Calculated properties

crystal; case; functional; remark; C 1s core ionization energy (relative to the vacuum level of the surface with no adsorbate, calibrated using one experimental peak) [eV]
amorphous SiO₂ with 4.1 Si-CH₃ groups/nm²; "C atom (in CO2; bonded to 2 O, and to C of the surface) of reacted CO2 (turned into C2H3O2 (with CH3 from the slab, on Si)), coverage 0.69 per nm²"; HSE06 ΔSCF on r2SCAN+rVV10 geometries; "its lab check passed, but had no case like this; one small patch, and a learned potential made the glass; other products may be lower"; 294.25